First-principles data

Compound  Space group  System  Method  QE at 630 nm [%]
Pd$_{3}$P$_{4}$S$_{2}$  P2$_{1}$/c, No. 14  wavelength: 630, thickness: 500, diameter: 5, bias: 0, gap: HSE06, bands: semilocal  a photodiode's simulation (drift-diffusion, with HSE06's gap and AMSET on r2SCAN's bands)  94